When Sn diffusion along the Σ7 (21-30)[0001] symmetric tilt grain boundary in hcp Ru is calculated with RPBE (remark: the same calculation in r2SCAN missed its lab check), the energy of substitutional Sn above the most favourable Sn configuration there is 0.00 eV, the energy of the Sn_Ru–V_Ru pair relative to the most stable Sn state there is 0.84 eV and the relative energy of the Sn interstitial or interstitialcy, referenced to the most stable Sn state there is 1.87 eV.
We ran ωB97X-D3(BJ) on the gas-phase reaction Ru(C2H5)Cp(CO)2 + Si(OH)(OSiH3)3 → Ru(C2H5)(OH)(CO)2 + Si(OSiH3)3(cyclo[CHCHCHCHCH]) (second reactant: a molecular model of a lone silanol; surface modeled: silica) and found that its entropy of reaction at 298 K and 1 bar is -4.6 J/(mol K) and its reaction zero-point energy change ΔE_ZPE is -3.9 kJ mol⁻¹.
We ran DFT-HSE06 on interstitial Co in B-Ta2O5 (C2/c) (with the pure elements as reservoirs) (remark: a lower state may be missing; a hybrid suits this metal reservoir poorly; not checked against measurements) and found that its energy of defect formation with the Fermi level at the gap centre is -1.90 eV, its equilibrium charge state for a mid-gap Fermi level is 2 e, its formation energy at the VBM for charge state +4 is -8.79 eV, its formation energy at the VBM for charge state +3 is -8.24 eV, its formation energy at the VBM for charge state +2 is -6.65 eV and its formation energy at the VBM for charge state +1 is -2.88 eV.
We ran PBEsol ΔSCF on r²SCAN+rVV10 geometries on a C atom (in C12H33N4Ti; bonded to 3 H and N; one of 4 alike) of reacted Ti(NEtMe)4 (turned into C12H33N4Ti (with H from the slab, on O)) on α-cristobalite SiO2(101) with 4.9 single silanols per nm² (coverage 0.61 per nm²) (remark: not checked against measurements; other products may be lower) and found that its core-level C 1s binding-energy shift (relative to C bonded to 3 H and N in gaseous Ti(NEtMe)4, a mean over 4 such atoms) is 0.02 eV.